Computed values

ZrTiSbAs in P-6m2; r2SCAN meta-GGA; modulus of the titanium nuclear quadrupole coupling e²Qq/h 8.87 MHz; highest pure quadrupole resonance frequency of titanium 1.90 MHz; EFG V$_{zz}$ (As) 2.37 ×10²¹ V/m²; η$_Q$(As) 0.00; modulus of the arsenic nuclear quadrupole coupling e²Qq/h 17.8 MHz; highest pure quadrupole resonance frequency of arsenic 8.90 MHz
orthorhombic LaCeF$_6$ in Amm2; r²SCAN+U; b-axis electron effective mass 26 m0